{"compound": "Ge", "system": "defect pair of silicon at a substitutional site and gallium at a substitutional site, expt. lattice, Q = -1", "method": "r2SCAN", "average net Bader charge of 3 germanium atoms at a distance of 3.0 Å from the defect centre [e]": -0.11, "average net Bader charge of 3 germanium atoms at a distance of 3.1 Å from the defect centre [e]": -0.09, "average net Bader charge of 4 germanium atoms at a distance of 4.1 Å from the defect centre [e]": -0.01, "average net Bader charge of 5 germanium atoms at a distance of 4.2 Å from the defect centre [e]": -0.01}